DFT results

PtNi3Ge4 (Pmc21) | PBE | density of states within about 0.4 eV of the Fermi level 0.294 states/eV per atom
WTiS₄ (Imma, No. 74), under 20 GPa | PBEsol | density of states within about 0.4 eV of the Fermi level 0.432 states/eV per atom
Ta₄Nb₃C₇ (R-3m, No. 166), biaxially strained by +2% in the (0001) plane | PBE | density of states within about 0.4 eV of the Fermi level 0.348 states/eV per atom | energy relative to the unstrained cell 16.45 meV/atom | mean in-plane stress, positive in tension 11.30 GPa
RhIr3O8 (Cmmm), +2% biaxial strain in the (001) plane | MS2 | density of states within about 0.4 eV of the Fermi level 0.476 states/eV per atom
rock-salt tantalum mononitride | r2SCAN | density of states within about 0.4 eV of the Fermi level 0.410 states/eV per atom
Pt₂S₂SeTe (P3m1, No. 156) | LDA (remark: doubtful) | density of states within about 0.4 eV of the Fermi level 0.621 states/eV per atom
La₂Ni₄Zn₃Ge₃ (P6/mmm, No. 191), biaxially strained by -2.4% in the (0001) plane | PBEsol | density of states within about 0.4 eV of the Fermi level 0.501 states/eV per atom | energy relative to the unstrained cell 11.71 meV/atom | mean in-plane stress, positive in tension -5.096 GPa
NbSSe (P-6m2), +0.75% biaxial strain in the (0001) plane | PBE+D3(BJ) (remark: doubtful) | density of states within about 0.4 eV of the Fermi level 0.695 states/eV per atom
Pt₇NiGe₂Si₆ (Pm, No. 6), uniaxial strain ε = -1.6% along [100] | PBE | density of states within about 0.4 eV of the Fermi level 0.256 states/eV per atom
Hf₃WO₈ (C222, No. 21) | AM05 (remark: doubtful: a missing or small moment may come from starting with too little spin, or none) | density of states within about 0.4 eV of the Fermi level 0.546 states/eV per atom
Pd₁₂Sn₃Sb (Pmm2, No. 25) | PBE | density of states within about 0.4 eV of the Fermi level 0.464 states/eV per atom
Mo₂CoNiSi₈ (P2/m, No. 10), under 4 GPa | PBE | density of states within about 0.4 eV of the Fermi level 0.330 states/eV per atom